Simulation summary

formula & space group & case & theory & remark & result \\
\hline
AlAs$_4$B$_3$ & P$\bar{4}$3m, no. 215 & biaxially strained by -3% in the (001) plane & RPBE+D3 & - & directional harmonic mean hole mass ⟨1/m$_h$*⟩⁻¹ 0.226 m_0; elastic strain energy 20.84 meV/atom; average in-plane normal stress (+ tensile, − compressive) -7.131 GPa \\
lanthanum aluminum oxide (LaAlO$_3$) & Imma, no. 74 & P = 1.5 GPa & PBEsol & doubtful & directional harmonic mean hole mass ⟨1/m$_h$*⟩⁻¹ 1.528 m_0 \\
GeN$_8$Si$_5$ & R$\bar{3}$m, no. 166 & P = 9 GPa & PBEsol & doubtful & directional harmonic mean hole mass ⟨1/m$_h$*⟩⁻¹ 1.061 m_0 \\
AlAsGa$_3$P$_3$ & Cm, no. 8 & biaxially strained by +1.5% in the (010) plane & PBE & - & directional harmonic mean hole mass ⟨1/m$_h$*⟩⁻¹ 0.173 m_0; elastic strain energy 4.895 meV/atom; average in-plane normal stress (+ tensile, − compressive) 2.358 GPa \\